Crystal & Space group & System & Theory & Calculated bandgap energy [eV] \\
\hline
cubic MoSi & Pm-3m & - & GW (G0W0@PBE) & 0.00 \\
monoclinic Ag2ZnSiO4 & Pc & +1% uniaxial strain along [001], other dimensions held & HSE06 & 2.23 \\